Computed values

HSE06 on r²SCAN geometries predicts that an O atom (bonded to 3 In; 3.27 Å from the defect) at an O vacancy holding two H (charge 0; as two H on metals; the missing O was bonded to 2 In and 1 Zn; nearest metals In at 2.1 Å, In at 2.5 Å, Zn at 2.5 Å, Zn at 2.6 Å and Zn at 3.7 Å) in low-density amorphous structure of InGaZnO₄ at 4.75 grams per cubic centimetre (remark: such values missed their lab check; a learned potential made the glass) has a C_Q (e²qQ/h) of ¹⁷O of 5.64 MHz.